DFT results

ZnGeBr6 (No. 146), 2D sheet, 5 ML | LDA (remark: doubtful) | electron affinity 5.95 eV